Calculated properties

Task: estimate the r2SCAN result for O diffusion along the Σ5 (310)[001] symmetric tilt grain boundary in bcc W (remark: this method missed its lab check).
Answer: energy penalty for substitutional occupancy by O relative to its most stable state there 1.56 eV and relative stability of the O interstitial (energy above the lowest-energy O state there) 0.00 eV

Task: estimate the r2SCAN result for the B-C pair (B_{Si}–C_{Si}) in 4H-silicon carbide (4H polytype, charge 0, C1 symmetry, local vibrational mode: the 3rd highest of 5 found about its light atoms, mostly of atoms other than the defect's C and B, in a phonon gap) (remark: further local modes may be missing).
Answer: E_kin(atom)/E_kin(mode) for C at 1.69 Å from the defect's C (higher ratio of 2 such atoms) 0.03 and mode KE fraction on a C neighbor at 1.69 Å from the defect C (lower value of 2 such neighbors) 0.02

Q: What does PBEsol on HSE06 geometries give for the Be-Li pair (Be_{Ga}–Li_{Ga}) in beta-gallium oxide (charge -2, spin 1/2, on the Ga site with 4 O at a mean 1.84 Å and the Ga site with 6 O at a mean 2.00 Å, about C1 symmetry, nucleus: Be with 4 O at 1.63 to 1.74 Å, part of the defect, 1.69 Å from the atom with the most spin)?
A: The A_iso(⁹Be) is 3.03 MHz, the dipolar hyperfine coupling constant T of ⁹Be (A∥ = a_iso + 2T) is -1.02 MHz, the beryllium-9 nuclear quadrupole coupling constant (NQCC) is 0.46 MHz and the Voronoi atomic spin population ρ is -0.006 electrons.

Q: What does r2SCAN give for the N-vacancy pair (N_{O}–V_{O}) in alpha-tin monoxide (charge +1)?
A: The Bader charge on a single Sn atom at 3.4 Å from the defect centre is 1.25 e, the Bader charge on a single O atom at 3.7 Å from the defect centre is -1.31 e, the Bader charge on a single O atom at 4.1 Å from the defect centre is -1.31 e, the Bader charge on a single O atom at 4.8 Å from the defect centre is -1.31 e, the average Bader charge of 2 O atoms 4.9 Å from the defect center is -1.31 e and the Bader charge on a single Sn atom at 4.9 Å from the defect centre is 1.31 e.

Task: estimate the HISS result for interstitial H near the interface of HfO2/SiO2 on Si0.75Ge0.25(001) strained to Si (0.0 Å into the Si0.75Ge0.25 from interface 1, the upper (001) face of Si0.75Ge0.25 against SiO2, bonded to 1 Ge + 1 Si at charge +1, bonded to 1 Si at charge -1) (remark: one site in one model; shallow levels aren't counted).
Answer: stable charge state at the VBM of Si0.75Ge0.25 1 e and stable charge state at the CBM of Si0.75Ge0.25 -1 e

Task: estimate the r²SCAN+rVV10 result for an N atom (in NH2; bonded to 2 H, and to 2 Al of the surface; one of 2 alike) of the adsorbed product of the step N2H4 → NH2* + NH2* (N2H4 dissociates at its N-N bond) on Al(111) (clean surface) (coverage 0.91 per nm²) (remark: the product may have lower forms).
Answer: d_N-H 1.02 Å, shortest N(adsorbate)–Al(surface) bond length 1.99 Å, N-Al bond length to surface (max) 2.00 Å and height along the surface normal, measured from the adsorbate-free slab's topmost heavy atom 1.7 Å

Task: estimate the ωB97X-D3(BJ) result for an intermediate formed when TiHCl3 undergoes gas-phase ligand exchange with BH3 to yield TiH2Cl2 and BH2Cl (singlet, with both the old and the new bonds).
Answer: scissile Ti–Cl bond distance 2.41 Å, Ti–Cl Mayer BO (bond cleaved in the reaction) 0.55, scissile B–H bond distance 1.25 Å, B–H Mayer BO (bond cleaved in the reaction) 0.73, separation of the titanium and hydrogen atoms between which the reaction forms a bond 1.99 Å and Mayer bond index of the Ti-H bond that the reaction creates 0.24

Task: estimate the r²SCAN ΔSCF result for Y on Hf's site next to interstitial F in monoclinic HfO2 [P21/c] (charge -2, atom: Y with 7 O at 2.19 to 2.42 Å and 1 F at 2.43 Å, part of the defect) (remark: such values missed their lab check, which had only other elements).
Answer: Y 3d core-level shift with respect to Y_Hf in the -1 charge state 0.13 eV, initial-state contribution to the Y 3d core-level shift relative to substitutional Y on the Hf site in charge state -1 0.15 eV and final-state relaxation contribution to the Y 3d BE shift (reference: Y on the Hf sublattice at charge -1) -0.02 eV

Task: estimate the rev-vdW-DF2 result for the reaction Ir(MeCp)(chd)* → Ir(chd)* + (MeCp)* on Ir(211) precovered with 7.7 NH per nm² (1.82 nm² cell, chd: 1,3-cyclohexadiene) (remark: the barrier may be far too high, as the path may not begin at the reactant's lowest pose).
Answer: dTS(Ir-C), breaking bond 2.46 Å, magnitude of the TS imaginary frequency with the slab atoms held fixed 89 cm-1, net Bader charge on the adsorbate in the activated complex -0.13 e and E_ZPE(TS) − E_ZPE(IS) -0.02 eV

Q: What does HSE06 give for oxygen vacancy near the a-HfO2/a-Al2O3 interface (0.1 Å into the amorphous Al2O3 from interface 1, at a site bonded to 1 Al + 2 Hf) (remark: one site in one model; shallow levels aren't counted; the defect moves or rebonds away from this site; a lower structure may be missing)?
A: The thermodynamically stable charge state with EF at the valence band maximum of amorphous HfO2 is 2 e and the charge state of lowest formation energy at the conduction band minimum of amorphous HfO2 is -2 e.

Q: What does HSE06 give for Pd on Zn's site in wurtzite ZnO [P63mc] (charge 0, spin 1, about Cs symmetry)?
A: The net spin magnetization summed over all O sites is 0.56 electrons, the net spin magnetization summed over all Pd sites is 1.41 electrons and the net spin magnetization summed over all Zn sites is 0.03 electrons.

Q: What does binary-encounter-Bethe (BEB) theory on G0W0 levels//ωB97X-D3(BJ) give for gaseous SrH2 (name: strontium dihydride) (remark: not checked against measurements)?
A: The total electron-impact ionization cross section at 8 eV is 0.158 Å², the total electron-impact ionization cross section at 10 eV is 1.59 Å², the total electron-impact ionization cross section at 12 eV is 3.02 Å², the total electron-impact ionization cross section at 15 eV is 4.60 Å², the total electron-impact ionization cross section at 20 eV is 6.13 Å² and the total electron-impact ionization cross section at 30 eV is 7.19 Å².

Q: What does r²SCAN+rVV10 give for the etch step (*N)2SiF2 + H2O(g) → (*N)SiF2(OH) + *NH (H2O breaking the Si-N back bond; once the site has reacted with 1 HF) on β-Si3N4(10-10) with 4.5 NH2 and 4.5 NH per nm² (1.32 nm² cell)?
A: The highest occupied orbital energy of the initial slab on the absolute vacuum scale is -4.94 eV, the E_LUMO − E_vac of the slab before reaction is -0.81 eV and the out-of-plane dipole change per cell at the transition state (relative to the surface before reaction, positive outwards) is -0.01 e Å.

Q: What does optB88-vdW//rev-vdW-DF2 give for RhF6(ads) on (Al,Rh)-terminated RhAl(110) with CH3CH(CH2)CH3(ads) already present at 3.0 nm⁻² (1.01 nm² cell) (remark: the same calculation in rev-vdW-DF2 missed its lab check on clean surfaces; it may split as it lands)?
A: The binding energy to the surface (negative if bound) is -7.72 eV.

Q: What does HSE06 on r²SCAN+rVV10 geometries give for antipolar o-ZrO2 (Pbca) with 6.25% Eu cation substitution compensated by 1.56% vacancies on the O sublattice (stress-free, one quasi-random Zr30Eu2O63 cell) (remark: not checked against measurements; 4f levels left out)?
A: The E_HOMO − E_HOMO(polar Pca2_1 phase), anion-aligned is -0.10 eV and the E_CBM − E_CBM(polar Pca21 phase), aligned at the anions is -0.25 eV.

Task: estimate the r²SCAN ΔSCF result for an O atom (neighbours Ga at 1.86 Å (which has 4 O), Ga at 1.91 Å (5 O), In at 2.17 Å (5 O)) in amorphous phase of In-Ga-Zn-O with 1:4:1 cation stoichiometry (defect-free, quenched sample 3) (remark: not checked against measurements; a learned potential made the glass).
Answer: O 1s core-level binding energy shift relative to the O average in the defect-free film -0.37 eV

Q: What does r2SCAN give for a substitutional Pt impurity at the N site in vanadium nitride (VN) [P-6m2] (remark: not checked against measurements; may not be converged with the cell's size)?
A: The heat of solution of platinum (references: bulk Pt, N2) is 9.99 eV.

Q: What does transition-state theory on rev-vdW-DF2//r²SCAN+rVV10 give for the reaction Ge-H* + SiH2Cl2 → Ge-SiH2Cl* + HCl (ligand exchange on a hydrogen-ended surface) on H-terminated Ge(100)-(2×1) with one H per dimer atom (1.28 nm² cell) (remark: not checked against measurements)?
A: The log10(k/s⁻¹) from the adsorbed state at 300 °C is 0.0 and the log10(k/s⁻¹) from the adsorbed state at 400 °C is 1.9.

Q: What does HSE06 ΔSCF give for an O atom (bonded to 1 Si at 1.60 Å and 1 Ga at 1.84 Å with an angle of 130°; 5.0 Å from the defect's centre; 0.9 Å into the amorphous SiO2 from the interface) at an N vacancy (charge +1; 3.4 Å into the GaN from the interface) in a stack of SiO2 on GaN(1-100) (remark: atoms' shifts narrowly missed their lab check; one small model of the interface)?
A: The O 1s BE shift (reference: mean peak position inside the amorphous SiO2, defect absent) is -0.65 eV.

Q: What does transition-state theory on RPBE give for isolated N_ad on θ-TaN(0001) (clean, Ta termination) (remark: the same calculation in r2SCAN+rVV10 missed its lab check on barriers; the prefactor is assumed, and may be tenfold off)?
A: The k_hop per path along the easiest direction (T = 25 °C) is 2700 s⁻¹, the k_hop per path along the easiest direction (T = 100 °C) is 260000 s⁻¹, the k_hop per path along the easiest direction (T = 250 °C) is 5e+07 s⁻¹ and the k_hop per path along the easiest direction (T = 400 °C) is 1e+09 s⁻¹.

Q: What does r²SCAN+rVV10 give for the band of the Ge-H stretch of GeH bonded to three Si (one mode per cell) at the reacting site before the step Cl* + H* → HCl(g) (at an adatom and the nearest rest atom (Si-Cl and Ge-H)) on otherwise clean Si(111)-2×2 with adatoms (1.5 nm² cell)?
A: The average length of the stretching bonds is 1.539 Å and the Cartesian force constant of the bonded pair projected onto the bond axis is 15.0 eV/Å².

Q: What does PBEsol ΔSCF on r²SCAN+rVV10 geometries give for an N atom (in C10H26MoN3O; bonded to H, C and Mo) of the adsorbed product of the step O-Mo(NtBu)2(NMe2)* + H2O → O-Mo(NtBu)(NHtBu)(NMe2)(OH)* (earlier: Mo(NtBu)2(NMe2)2 binds at O-H and loses NMe2 as HNMe2) on α-cristobalite SiO2(101) with 4.9 Q³ silanols/nm² (coverage 0.61 per nm²) (remark: its lab check passed, but had no case like this; the product may have lower forms)?
A: The N 1s BE (vs. E_vac of the adsorbate-free surface, one-point calibration to experiment) is 403.83 eV.

Q: What does binary-encounter-Bethe (BEB) theory on G0W0 levels//ωB97X-D3(BJ) give for gaseous GeI3 (name: triiodogermyl radical) (remark: not checked against measurements)?
A: The rate coefficient for ionization by electron impact (Maxwell–Boltzmann distribution, k_BT_e = 2 eV) is 1.2e-15 m³/s, the rate coefficient for ionization by electron impact (Maxwell–Boltzmann distribution, k_BT_e = 3 eV) is 8.6e-15 m³/s, the rate coefficient for ionization by electron impact (Maxwell–Boltzmann distribution, k_BT_e = 5 eV) is 4.6e-14 m³/s and the rate coefficient for ionization by electron impact (Maxwell–Boltzmann distribution, k_BT_e = 10 eV) is 1.9e-13 m³/s.

Task: estimate the HSE06-D3(BJ)//r²SCAN+rVV10 with a CCSD(T) cluster correction result for the reaction CH3(g) + H* → CH4(g) (abstraction by a radical) at a surface Sn atom next to Ge on H-terminated Ge(001)-(2×1) (2.56 nm² cell) (remark: not checked against measurements).
Answer: reaction energy with both reactants and products at infinite separation -1.88 eV, E_rxn with the gaseous product still adsorbed, relative to the separated reactants -2.04 eV and product desorption energy 0.16 eV